Computed values

## intermetallic Pu2Rh3Al in R-3m, No. 166
DFT (r2SCAN) results
heat of formation: -0.84 eV per atom

## NaAg2GeF8 in P2/m
r2SCAN+rVV10 results
occupation n_4d per Ag atom: 9.6
DOS-weighted average of E − E_VBM over occupied Ag 4d states: -1.69 eV
occupation n_4s per Ge atom: 0.5
DOS-weighted average of E − E_VBM over occupied Ge 4s states: -9.16 eV
occupation n_4p per Ge atom: 0.7
DOS-weighted average of E − E_VBM over occupied Ge 4p states: -6.38 eV

## Rb2Ce2TiS6 in C2/m
hybrid DFT (HSE06) results
theoretical electronic band gap: 2.06 eV

## AgAtCl2 in C2/m, No. 12
r2SCAN+rVV10 shifted to the HSE06 gap results
b-axis refractive index at 589 nm: 2.08
refractive index at 589 nm for light polarized at 30° to a: 2.25
refractive index (589 nm, 31° from c): 3.20

## C10H8CdCl2N2 in C2/c, No. 15
r2SCAN+rVV10 results
occupation n_2p per N atom: 3.6
DOS-weighted average of E − E_VBM over occupied N 2p states: -3.93 eV
occupation n_1s per H atom: 0.7
DOS-weighted average of E − E_VBM over occupied H 1s states: -5.57 eV
occupation n_4d per Cd atom: 10
DOS-weighted average of E − E_VBM over occupied Cd 4d states: -6.17 eV

## Rb3La3HfTe8 in R-3m
r2SCAN+rVV10 results
E_above_hull: 45 meV per atom
atomization energy per atom: 4.34 eV per atom
calculated density: 5.01 g/cm^3
formation energy with SOC: -1.541 eV per atom

## Rb2NaNbOF5 in I4mm, No. 107
DFT (r2SCAN) results
conduction-band effective mass: 20.00 m0

## Ag2PtCl6 (silver platinum chloride) in R-3, No. 148
r2SCAN+rVV10 results
heat of formation: -0.72 eV per atom
expt.: Ag2PtCl6 (Fm-3m): formation enthalpy = -527 kJ/mol (single crystal, 298 K)

## Zr3CoGe2 in Pnma
DFT (r2SCAN) results
principal component of the electric field gradient at the cobalt site: 4.04 ×10²¹ V/m²
quadrupole asymmetry parameter for cobalt: 0.71
modulus of the cobalt nuclear quadrupole coupling e²Qq/h: 41.0 MHz
highest ν_NQR(Co): 8.32 MHz

## Pd3Cu3Au2 in Pmmm
DFT (r2SCAN) results
mean imaginary dielectric constant ε₂ due to interband transitions at wavelengths of 800 to 2500 nm: 24

## intermetallic Y3Sc in Pmm2, No. 25
DFT (r2SCAN) results
imaginary dielectric function ε2 (interband only) at 0.5 eV: 25
imaginary dielectric function ε2 (interband only) at 0.75 eV: 29
imaginary dielectric function ε2 (interband only) at 1 eV: 28
imaginary dielectric function ε2 (interband only) at 1.25 eV: 24
imaginary dielectric function ε2 (interband only) at 1.5 eV: 21
imaginary dielectric function ε2 (interband only) at 2 eV: 19

## C12H8FeN10 in C2/m
r2SCAN+rVV10 results
occupation n_3d per Fe atom: 6.5
DOS-weighted average of E − E_VBM over occupied Fe 3d states: -1.26 eV
occupation n_2p per C atom: 2.3
DOS-weighted average of E − E_VBM over occupied C 2p states: -5.94 eV
occupation n_2p per N atom: 3.2
DOS-weighted average of E − E_VBM over occupied N 2p states: -5.04 eV

## Ba2Nb5O9 in P4/mmm
DFT (r2SCAN) results
ħω_p (intraband, unscreened): 3.08 eV
smallest principal Drude plasma energy ħω_p: 1.25 eV
lowest bulk plasmon energy: 13.37 eV
interband absorption onset energy: 0.57 eV
percentage of solar radiation absorbed by an opaque slab: 62 %
daylight transmittance of a 10 nm film: 51 %

## BaEuZnS3 (barium europium zinc sulfide) in Cmcm, No. 63
r2SCAN+rVV10 results
Ba 5d contribution to N(EF) in states per eV per Ba atom: 0.034
Eu 5d contribution to N(EF) in states per eV per Eu atom: 0.025
Eu 4f contribution to N(EF) in states per eV per Eu atom: 1.10
Zn 3d contribution to N(EF) in states per eV per Zn atom: 0.001
S 3p contribution to N(EF) in states per eV per S atom: 0.010

## CoNi2Pd in P4/mmm
DFT (r2SCAN) results
occupation n_3d per Co atom: 7.7
band center ε_3d − EF of occupied Co states: -3.10 eV
occupation n_3d per Ni atom: 8.8
band center ε_3d − EF of occupied Ni states: -2.20 eV
occupation n_4d per Pd atom: 9.3
band center ε_4d − EF of occupied Pd states: -3.25 eV

## Y8Si3PS4 in R-3m, No. 166
DFT (r2SCAN) results
mean imaginary dielectric constant ε₂ due to interband transitions at wavelengths of 800 to 2500 nm: 8.7

## SrMnO3 in C2/c
r2SCAN+U shifted to the HSE06 gap results
direct optical absorption onset E_onset at 1 μm⁻¹: 4.21 eV
theoretical offset of the absorption onset above the band gap: 0.23 eV
direct optical absorption onset E_onset at 10 μm⁻¹: 4.46 eV
direct absorption coefficient at 589 nm: 0.00 per μm
ideal solar cell efficiency η (thickness L = 0.5 μm, direct absorption): 0.0 %

## intermetallic LiMoRuGa in F-43m, No. 216
hybrid DFT (HSE06) results
theoretical electronic band gap: 0.00 eV

## AgMnPuO6 (silver manganese plutonium oxide) in P-31c, No. 163
r2SCAN+U results
principal component of the electric field gradient at the silver site: -2.75 ×10²¹ V/m²
quadrupole asymmetry parameter for silver: 0.00
principal component of the electric field gradient at the manganese site: -0.01 ×10²¹ V/m²
quadrupole asymmetry parameter for manganese: 0.00
modulus of the manganese nuclear quadrupole coupling e²Qq/h: 0.080 MHz
highest ν_NQR(Mn): 0.024 MHz

## intermetallic TiNiAg in I4mm, No. 107
DFT (r2SCAN) results
volume: 14.5 Å³/atom

## TaW5Mo2 in Pbam
DFT (r2SCAN) results
DOS at EF with SOC: 0.38 per eV per atom

## intermetallic CaCu3Al2 in Cmmm, No. 65
DFT (r2SCAN) results
bulk modulus: 94 GPa

## intermetallic BaLaMg2Ru in P4/mmm, No. 123
DFT (r2SCAN) results
real part ε1 of the complex permittivity for 633 nm light: 2.2
ε2 at 633 nm: 12

## intermetallic Sc6TcTl2 in P-62m, No. 189
DFT (r2SCAN) results
reflectivity at 450 nm: 47 %
reflectivity at 550 nm: 42 %
reflectivity at 633 nm: 47 %
reflectivity at 650 nm: 51 %